First-principles data

We ran r²SCAN with half a core hole on the O atom (of those within 4 Å) whose 1s level changes most at an O vacancy (charge 0) in amorphous indium zinc oxide with an atomic In:Zn ratio of 1:1 (remark: such values missed their lab check; a learned potential made the glass; some sites may ionize in a larger cell; some sites aren't minima in HSE06; some sites include a lasting rearrangement of the glass) and found that its intensity-weighted mean energy of O K-edge absorption in the 528–548 eV range, averaged over 15 sites, with spectra broadened by 1 eV and calibrated to the measured peak of ZnO is 538.41 eV, its lowest O K-edge XAS centroid among 15 sites (528–548 eV window, 1 eV broadening, aligned to the experimental peak of ZnO) is 538.02 eV, its centroid energy Ec of the O K-edge X-ray absorption spectrum (integration window 528–548 eV, 1 eV broadening, measured ZnO peak as energy calibrant, largest value for 15 sites) is 538.97 eV, its site-to-site scatter of the normalized first moment of the O K-edge absorption spectrum (1σ, 15 sites) is 0.25 eV, its spectral centroid Ec of the O K-edge absorption over 528–548 eV at 1 eV broadening, calibrated using the measured ZnO peak and averaged over the 5 sites with 2 In + 2 Zn coordination is 538.42 eV and its spectral centroid Ec of the O K-edge absorption over 528–548 eV at 1 eV broadening, calibrated using the measured ZnO peak and averaged over the 5 sites with 1 In + 3 Zn coordination is 538.57 eV.

When a C atom (in C5H5Ru; bonded to H, 2 C and Ru; one of 5 alike) of the adsorbed product of the step O-H* + RuCp2 → O-Ru(C5H5)* + CpH on hydroxylated α-Al2O3(0001) surface with 15.3 bridging OH groups per nm² (0.73 nm⁻² coverage) is calculated with PBEsol ΔSCF on r²SCAN+rVV10 geometries (remark: its lab check passed, but had no case like this; the product may have lower forms), the C 1s core-level binding energy (CLBE, from the surface's pre-adsorption vacuum level, aligned to one measured peak) is 288.69 eV.

When the gas-phase dissociative ionization e⁻ + MoF2Cl → MoF2 + Cl⁺ + 2 e⁻ is calculated with r²SCAN-D4//ωB97X-D3(BJ) (remark: not checked against measurements), the 0 K thermochemical threshold energy is 17.24 eV.

When AlCl3 on the 2×1 Ge(100) surface, each dimer half OH- and half H-terminated, with the OH ends all on one side of the row (non-dissociative adsorption, θ = 0.78 nm⁻²) is calculated with RPA+rSE@PBEsol//r²SCAN+rVV10 (remark: not checked against measurements; counts from the monomer, though the vapour can be largely dimers), the E_slab+ads − E_slab − E_ads,free is -2.33 eV.

When a two-atom system of uncharged B and V in free space (lowest-lying state found, central collision (b = 0), energy in the centre-of-mass frame) is calculated with scalar-relativistic Hartree-Fock (remark: not checked against measurements), the r_min at 3 eV is 1.509 Å, the r_min at 10 eV is 1.178 Å, the r_min at 30 eV is 0.929 Å, the r_min at 100 eV is 0.699 Å, the r_min at 300 eV is 0.4995 Å and the r_min at 1000 eV is 0.3089 Å.

We ran PBEsol + Landauer transport on N at the Σ5 (210)[001] symmetric tilt grain boundary in bcc Mo (interstitial, 1.13 solute atoms per nm²) (remark: the same calculation in r2SCAN missed its lab check on pure metals' clean boundaries; may not be converged) and found that its change in specific resistance relative to the clean grain boundary is 0.029 fΩ m², its RA product is 0.937 fΩ m², its ⟨R⟩, average electron reflection probability is 54.0 % and its Landauer conductance per unit area is 0.5763 ×10¹⁵ S/m².

We ran r2SCAN meta-GGA on S substituting for Al at the Σ3 (111)[1-10] symmetric tilt grain boundary in CsCl-type NiAl (substituting on the most open Al site, one solute atom per 0.57 nm²) (remark: not checked against measurements) and found that its solute binding energy relative to a substitutional site in bulk NiAl, negative if bound is -0.61 eV.

We ran r²SCAN+rVV10 on antipolar orthorhombic (Pbca) HfO2 with Al on 6.25% of the cation sites and compensating vacancies on 1.56% of the O sites (clamped to the polar phase's (111) plane at 0% biaxial strain, in its own lowest orientation, one quasi-random Hf30Al2O63 cell) (remark: not checked against measurements) and found that its ΔE relative to the polar Pca2_1 film is -4.0 meV per formula unit.

We ran r2SCAN meta-GGA on substitutional C on the N site at the maximum of the generalized stacking fault energy (GSFE) curve for 1/2[1-10] slip on the (110) plane in titanium nitride (TiN) (Fm-3m) and found that its QTAIM charge of C in the site adjacent to the fault plane is -1.86 e, its shortest interatomic distance from C at the site adjacent to the fault plane (closest site) is 1.998 Å, its net atomic charge of C from Bader analysis, far from the fault is -1.98 e, its shortest interatomic distance to C at a site far from the fault is 2.09 Å and its relaxation volume far from the fault is 1.2 Å³.

We ran r²SCAN+rVV10 on (dimethylamino)trimethylsilane adsorbed on clean Pt(111) (A = 1.07 nm² per cell) (remark: its electronic state is in doubt) and found that its shortest N–Pt distance between the molecule and the surface (N in the molecule, Pt in the surface) is 2.24 Å, its maximum relative elongation of the molecule's Si–N bonds on adsorption is 7 % and its net Bader charge of the adsorbed molecule is 0.26 e.

We ran HSE06 hybrid DFT on substitutional F on the O site in amorphous In-Zn-O (In:Zn = 1:3) (O site, d(O–Zn) = 1.92, 1.96, 1.99, 2.02 Å in the pristine structure) (remark: a learned potential made the glass; not checked against measurements; one site in one model; includes a lasting rearrangement of the glass) and found that its (−/+) CTL below the CBM is -1.36 eV.

We ran DFT (PBEsol) on Sb on Mo's site in MoSi2 (I4/mmm) (remark: not checked against measurements; may not be converged with the cell's size) and found that its E_f − E_f,min for Sb sites, Mo-rich limit bounded by zero native defect formation energy is 8.46 eV, its E_f − E_f,min for Sb sites, Si-rich limit bounded by zero native defect formation energy is 0.00 eV and its defect formation energy relative to the lowest-energy Sb site, with chemical potentials halfway between their extremes is 4.15 eV.

We ran r²SCAN on r²SCAN+rVV10 geometries on a Ru atom (in HO4Ru; bonded to 4 O) of reacted RuO4 (turned into HO4Ru (with H from the slab, on Ru)) on Ru(0001), with a full layer of H in fcc hollows (coverage 0.99 per nm²) (remark: other products may be lower) and found that its atoms-in-molecules (AIM) charge on Ru in the ground state is 1.88 e, its final-state partial charge on Ru from Bader analysis, including the charge of the core hole is 1.41 e and its increase in the adsorbate's Bader electron population with the core hole (an overestimate of the charge transfer) is 1.10.

When the reaction [C2H3O2]* + MoOF4 → F* + [C2H3O2]MoOF3 at a full inhibitor layer of acetic acid (bound by AcOH + OH* → C2H3O2* + H2O; 3.4 per nm²), less one molecule per cell, on amorphous SiO2 film surface with an areal OH density of 4.1/nm² (lateral cell area 1.45 nm², under 10 Pa of gas) is calculated with transition-state theory on r²SCAN+rVV10 (remark: not checked against measurements; one patch of a glass that a learned potential made; the slab has a lower form; with estimated vibrations), the EA (Arrhenius) for volatile product desorption at 400 °C is 0.86 eV, the log10 of the product desorption prefactor in s⁻¹ (400 °C) is 19.3 and the base-10 logarithm of the product desorption rate constant in s⁻¹ at 400 °C is 12.8.

When P at the O position (P_O) in IGZO (InGaZnO4) (P2/m) (Ga and Zn ordered in rows, charge +2, spin 1/2, on the O site with 2 Ga and 2 Zn at a mean 2.03 Å, about C1 symmetry, nucleus: Ga with 4 O at 1.85 to 2.18 Å and 1 P at 2.32 Å, 2.32 Å from the atom with the most spin) is calculated with HSE06 hybrid DFT (remark: this charge is never the stable one; the isotropic part lacks core polarization), the gallium-69 contact hyperfine constant is 19.4 MHz and the anisotropic part (A∥ − a_iso)/2 of the ⁶⁹Ga hyperfine interaction is 8.54 MHz.

When reacted butanal (inserted into a surface Si-Si bond) on Cl-terminated Si(100)-(2×1) (one Cl per dimer atom) (0.85 nm⁻² coverage) is calculated with r²SCAN on r²SCAN+rVV10 geometries (remark: other products may be lower), the ΔE_vac relative to the adsorbate-free surface is -0.37 eV.